Formula  Space group  Case  Functional  EA [eV]  measured
ZnInGaSe<sub>4</sub>  I-4  (100) surface, top layer 2 Se, then ZnInGa, from the bulk band edges  HSE  4.69  -
ZnCoPdO<sub>4</sub>  Imma  (110) surface, top layer CoPdO<sub>4</sub>, then Zn, from the bulk band edges  r²SCAN  5.56  -
Cu<sub>2</sub>MgIn<sub>2</sub>S<sub>5</sub>  Cm  (312) surface, top layer Cu<sub>2</sub>MgIn<sub>2</sub>S<sub>5</sub>, then Cu<sub>2</sub>MgIn<sub>2</sub>S<sub>5</sub>, from the bulk band edges  r²SCAN  4.61  -
In<sub>2</sub>SiS<sub>3</sub>  P-1  (01-1) surface, top layer In, then InS, from the bulk band edges  r2SCAN+rVV10  3.34  -
Ba<sub>2</sub>VO<sub>4</sub>  I4/mmm  (001) surface, top layer BaO, then VO<sub>2</sub>, from the bulk band edges  HSE  0.18  -
SrGaAlTe<sub>4</sub>  P4/nbm  (210) surface, top layer Te, then Te, Te, SrGaAl and Te, from the bulk band edges  HSE  4.25  -
YBi(AsO<sub>4</sub>)<sub>2</sub>  I-4m2  (101) surface, top layer Bi, then 2 O, from the bulk band edges  r²SCAN  2.10  -
Ca2Si5N8  Cc  (110) surface, ending in N (out of SiN2) over Si, from the bulk band edges  r²SCAN  1.65  -
half-Heusler ScRhTe  -  (110) surface, top layer ScRhTe, then ScRhTe, from the bulk band edges  HSE  2.64  -
AlSb  F-43m  (100) surface, top layer half a layer of Al, then Sb, from the bulk band edges  r2SCAN+rVV10  3.67  AlSb (zincblende, F-43m): electron affinity = 3.65 eV
PbPo  Fm-3m  (110) surface, top layer PbPo, then PbPo, from the bulk band edges  HSE  3.98  -
MoO(HSO<sub>4</sub>)(SO<sub>4</sub>)  P2<sub>1</sub>/c  (100) surface, top layer O, then O and S, from the bulk band edges  r2SCAN+U+rVV10  5.46  -
Sr2YSbO6  R-3  (01-12) surface, ending in 2 O over YSb, from the bulk band edges  r²SCAN  0.92  -
ordered MgSn<sub>0.5</sub>Si<sub>0.5</sub>P<sub>2</sub>  I-4  (110) surface, top layer P, then MgSn, from the bulk band edges  HSE  3.54  -
chalcopyrite AgAlS<sub>2</sub>  -  (110) surface, top layer S, then AgAl, from the bulk band edges  HSE  3.73  -
AgGaSeS  Cc  (010) surface, top layer AgSe, then Ga, from the bulk band edges  HSE  4.41  -